DFT results

MACE-MPA-0 (machine-learned potential) run on Mo2VSnS8 [P3m1, no. 156], antimony substitutional on molybdenum (site 1 of 2), 1 out of 6 (remark: doubtful: it includes the strain energy of another functional's geometry) finished: energy of substitution = 4.63 eV
PBEsol run on CaAl2Te4 [I422, no. 97] finished: wavenumber of the lowest-lying optical phonon at the Brillouin zone centre (negative if imaginary) = 47.88 cm^-1, ε∞ (isotropic average) = 8.996, n∞ (orientational average) = 2.999
HSE06 run on Bi2InS4I [C2/m], As substituting for S (next to 1 Bi and 2 In), 1 in 24 (remark: doubtful: it includes the strain energy of another functional's geometry) finished: energy of substitution = 2.14 eV
PBEsol run on Fe6IrGa [R-3m, no. 166], cadmium substitutional on gallium, 1 out of 4 finished: a = 4.089 Å, lattice parameter c = 19.96 Å, average distance from the impurity site to the 8 nearest atoms = 2.562 Å, per-atom volume change ΔV/V0 = 1.657 %
optB88-vdW run on Mg6RhBi2(10-10) surface [P-62m, no. 189], 21.1 Å thick film finished: work function Φ = 3.60 eV
MACE-MPA-0 (machine-learned potential) run on BaCaBiBr [R-3m, no. 166], neutral bromine-on-bismuth antisite, 32-atom cell, chemical potentials of the pure elements finished: defect formation energy = -0.12 eV
PET-OMAD-S+D3(BJ) (machine-learned potential) run on InSb3STe5 [Cm] finished: ΔHf = -0.19 eV/atom
r²SCAN+SOC run on Ta2W4Mo(010) surface [Cm, no. 8], 11.2 Å thick film finished: DOS near EF (about ±0.2 eV) = 0.591 states/eV per atom
SOGGA11 run on Nb11ReAl4 [Cc, no. 9], far configuration (remark: doubtful: it includes the strain energy of another functional's geometry) finished: E(pair) − E(isolated defects) = -0.040 eV
r²SCAN-L run on Al8N2P4SbAs [Amm2, no. 38] finished: DOS near EF (about ±0.4 eV) = 0.047 states/eV per atom
LDA (VWN) run on V2PdCu [P4/mmm, no. 123], neutral missing copper atom, 32 atoms per supercell finished: DOS near EF (about ±0.4 eV) = 1.081 states/eV per atom
r2SCAN run on Hf2TiS4Se2, neutral selenium-on-sulfur antisite (next to 2 Hf and 1 Ti) in a sheet, 27 atoms per supercell finished: EA = 5.48 eV
PBEsol run on RbMnP(101) surface [P4/nmm, no. 129], 14.5 Å thick film finished: net magnetic moment μ = 0.65 Bohr magnetons per atom
OFR2 run on RhCu3Al6 [P3m1, no. 156], tin substitutional on aluminum (site 1 of 6), 1 out of 18 (remark: doubtful: it includes the strain energy of another functional's geometry) finished: energy of substitution = 0.94 eV
MS0 run on tialite (Al2TiO5), tungsten substitutional on titanium, 1 out of 6 finished: cell spin magnetic moment = 1.999 μ_B, max. atomic spin moment ms = 1.393 μ_B
PBEsol run on TiTa6Nb2(11-20) surface [P-3m1, no. 164], 6.9 Å thick film finished: surface energy γ = 2.47 J/m2
r2SCAN run on Ca2Ir2GeSi [P4mm, no. 99] finished: a = 4.148 Å, lattice parameter c = 6.952 Å
WC run on LiVN2 [I-42d, no. 122], mercury substitutional on lithium, 1 out of 8 (remark: doubtful) finished: cell spin magnetic moment = 0.267 μ_B, max. atomic spin moment ms = 0.049 μ_B
rigid-ion Morse (force field) run on Ba2SrZn3O6 [C2, no. 5] finished: mean atomic volume = 16.4 Å³ per atom
r2SCAN run on Ti3Nb3Pt2 [R32, no. 155] finished: reflectance R at λ = 589 nm = 69.60 %, real refractive index (589 nm) = 3.362, imaginary refractive index (589 nm) = 5.021, real refractive index (193 nm) = 1.412, imaginary refractive index (193 nm) = 2.565
rMS-RPBEl run on ScHf2B6 [P-31m], neutral Sc-on-Hf antisite, 27-atom cell (remark: doubtful) finished: DOS near EF (about ±0.4 eV) = 0.200 states/eV per atom
r²SCAN+rVV10 run on TiNiCu2 [P21/m] finished: mean atomic volume = 12.2 Å³ per atom
SOGGA run on Au7In6Sb2 [P-3m1, no. 164] finished: DOS near EF (about ±0.4 eV) = 0.397 states/eV per atom
vdW-DF3-opt1 run on AlB2-type TaB2 [P6/mmm], Te substituting for B, 1 in 16 finished: DOS near EF (about ±0.4 eV) = 0.359 states/eV per atom
PBEsol run on Ge3Si5 [I-42m], Al substituting for Ge (site 1 of 2), 1 in 24 (remark: doubtful) finished: energy of substitution = 0.73 eV
HSE06 run on Zr3Fe [Cmcm] finished: calculated band gap Eg = 0.00 eV
EAM (force field) run on Zr4NiAg [P4/mcc, no. 124] finished: mean atomic volume = 19.8 Å³ per atom
SevenNet-0 (machine-learned potential) run on Ni4ZnAl3 [P4/mmm, no. 123] finished: ΔHf = -0.57 eV/atom
HSE06 run on Sr2AlBiO6(100) surface [I4/m, no. 87], 11.1 Å thick film finished: average nearest-neighbor distance = 2.007 Å, film thickness measured between the outermost atomic centers = 10.94 Å, smallest interatomic separation = 1.745 Å
r²SCAN+SOC run on Ti3TaRu2 [P4/mmm, no. 123], neutral tantalum-on-ruthenium antisite, 24-atom cell, chemical potentials of the pure elements finished: defect formation energy = 2.58 eV
DD-RSH-CAM run on Ca3AsClBr2 [P4/mmm], neutral As-on-Cl antisite, 28-atom cell finished: calculated HOMO-LUMO energy gap ΔEHL = 0.000 eV, cell spin magnetic moment = 2 μ_B, max. atomic spin moment ms = 1.001 μ_B
r2SCAN run on NpS2 [P4/nmm], (001) surface, 7.5 Å film finished: work function Φ = 4.93 eV